Simulation summary

Compound & System & Functional & Remark & Result \\
\hline
gaseous PtCl2(CO)2⁺ & doublet, cation of: dicarbonyldichloroplatinum & ωB97X-D3(BJ) & - & Hirshfeld charge on Pt 0.51 e; net charge on each Cl atom from Hirshfeld population analysis -0.01 e; net charge on each carbonyl ligand from Hirshfeld population analysis 0.26 e; Hirshfeld spin population ρ_spin(Pt) 0.44; Hirshfeld spin population on each Cl atom 0.29; Hirshfeld-integrated spin density on each CO fragment -0.01 \\
gaseous Pt(CO)2(NH3)⁻ & doublet, in loosely held pieces, anion of: amminedicarbonylplatinum & ωB97X-D3(BJ) & - & Hirshfeld charge on Pt -0.24 e; Hirshfeld spin population ρ_spin(Pt) 0.17 \\
gaseous PtOF2 & name: difluorooxoplatinum & ωB97X-D3(BJ) & - & Hirshfeld charge on Pt 0.71 e; Hirshfeld charge on O -0.11 e; net charge on each F atom from Hirshfeld population analysis -0.30 e; Hirshfeld spin population ρ_spin(Pt) 0.86; Hirshfeld spin population ρ_spin(O) 0.99; Hirshfeld spin population on each F atom 0.07 \\
gaseous PtCl2(CO)⁻ & doublet, anion of: carbonyldichloroplatinum & ωB97X-D3(BJ) & - & Hirshfeld charge on Pt 0.09 e; net charge on each Cl atom from Hirshfeld population analysis -0.46 e; total Hirshfeld charge of the carbon monoxide ligand -0.18 e; Hirshfeld spin population ρ_spin(Pt) 0.66; lowest Hirshfeld spin population (Nα − Nβ) on one Cl atom 0.07; maximum Hirshfeld spin population ρs(Cl) 0.21 \\
gaseous Pt(CO)3(PH3)⁺ & doublet, cation of: tricarbonyl(phosphine)platinum & ωB97X-D3(BJ) & - & Hirshfeld charge on Pt 0.28 e; least positive Hirshfeld partial charge among the CO ligands 0.11 e; maximum Hirshfeld partial charge among the CO ligands 0.13 e; Hirshfeld charge on PH3 0.38 e; Hirshfeld spin population ρ_spin(Pt) 0.45; minimum Hirshfeld spin population of an individual coordinated CO 0.13 \\
gaseous Pt(CO)2 & name: dicarbonylplatinum & ωB97X-D3(BJ) & - & Hirshfeld charge on Pt -0.04 e; net charge on each carbonyl ligand from Hirshfeld population analysis 0.02 e \\
gaseous Pt(CO)2(PF3)⁺ & doublet, cation of: dicarbonyl(trifluorophosphine)platinum & ωB97X-D3(BJ) & - & Hirshfeld charge on Pt 0.31 e; net charge on each carbonyl ligand from Hirshfeld population analysis 0.18 e; sum of Hirshfeld atomic charges over the PF₃ ligand 0.33 e; Hirshfeld spin population ρ_spin(Pt) 0.61; Hirshfeld-integrated spin density on each CO fragment 0.11; Hirshfeld spin population on the trifluorophosphine ligand 0.17 \\
gaseous PtI4⁺ & doublet, rearranged, cation of: platinum tetraiodide & ωB97X-D3(BJ) & - & Hirshfeld charge on Pt 0.06 e; least positive iodine partial atomic charge (Hirshfeld) 0.15 e; maximum I partial atomic charge (Hirshfeld) 0.32 e; Hirshfeld spin population ρ_spin(Pt) 0.05; lowest Hirshfeld spin population (Nα − Nβ) on one I atom 0.03; maximum Hirshfeld spin population ρs(I) 0.44 \\
gaseous Pt(OH)⁻ & singlet, anion of: hydroxoplatinum & ωB97X-D3(BJ) & - & Hirshfeld charge on Pt -0.62 e; OH group charge (Hirshfeld) -0.38 e \\
gaseous PtI2⁺ & doublet, cation of: platinum diiodide & ωB97X-D3(BJ) & the ion may have a lower form & Hirshfeld charge on Pt 0.43 e; least positive iodine partial atomic charge (Hirshfeld) 0.19 e; maximum I partial atomic charge (Hirshfeld) 0.38 e; Hirshfeld spin population ρ_spin(Pt) 0.36; lowest Hirshfeld spin population (Nα − Nβ) on one I atom 0.09; maximum Hirshfeld spin population ρs(I) 0.55 \\
gaseous PtI4⁻ & doublet, anion of: platinum tetraiodide & ωB97X-D3(BJ) & - & Hirshfeld charge on Pt 0.15 e; least positive iodine partial atomic charge (Hirshfeld) -0.35 e; maximum I partial atomic charge (Hirshfeld) -0.23 e; Hirshfeld spin population ρ_spin(Pt) 0.50; lowest Hirshfeld spin population (Nα − Nβ) on one I atom 0.03; maximum Hirshfeld spin population ρs(I) 0.22 \\
gaseous PtO(OH)⁻ & triplet, anion of: hydroxooxoplatinum & ωB97X-D3(BJ) & - & Hirshfeld charge on Pt -0.11 e; q_Hirshfeld(terminal O on central Pt) -0.48 e; OH group charge (Hirshfeld) -0.41 e; Hirshfeld spin population ρ_spin(Pt) 1.06; unpaired spin population on the terminal O of the central Pt from Hirshfeld analysis 0.81; Hirshfeld spin population on the hydroxo ligand 0.13 \\
gaseous PtMe2(cod)⁻ & doublet, anion of: (1,5-cyclooctadiene)dimethylplatinum & ωB97X-D3(BJ) & more diffuse functions might bind the anion more; the ion is at best metastable & Hirshfeld charge on Pt 0.34 e; Hirshfeld fragment charge per coordinated methyl group -0.33 e; Hirshfeld charge on the 1,5-cyclooctadiene ligand -0.69 e; Hirshfeld spin population ρ_spin(Pt) 0.30; Hirshfeld spin population on each methyl ligand 0.05; Hirshfeld spin population on the 1,5-cyclooctadiene ligand 0.60 \\
gaseous PtOCl⁺ & triplet, cation of: chlorooxoplatinum & ωB97X-D3(BJ) & - & Hirshfeld charge on Pt 0.89 e; Hirshfeld charge on O 0.02 e; Hirshfeld charge on Cl 0.09 e; Hirshfeld spin population ρ_spin(Pt) 0.91; Hirshfeld spin population ρ_spin(O) 1.03; Hirshfeld spin population ρ_spin(Cl) 0.06 \\
gaseous Pt(PF3)⁺ & doublet, cation of: (trifluorophosphine)platinum & ωB97X-D3(BJ) & - & Hirshfeld charge on Pt 0.58 e; sum of Hirshfeld atomic charges over the PF₃ ligand 0.42 e; Hirshfeld spin population ρ_spin(Pt) 0.90; Hirshfeld spin population on the trifluorophosphine ligand 0.10 \\
gaseous Pt(CO)2(PF3)⁻ & doublet, anion of: dicarbonyl(trifluorophosphine)platinum & ωB97X-D3(BJ) & - & Hirshfeld charge on Pt -0.09 e; net charge on each carbonyl ligand from Hirshfeld population analysis -0.30 e; sum of Hirshfeld atomic charges over the PF₃ ligand -0.31 e; Hirshfeld spin population ρ_spin(Pt) 0.22; Hirshfeld-integrated spin density on each CO fragment 0.29; Hirshfeld spin population on the trifluorophosphine ligand 0.21 \\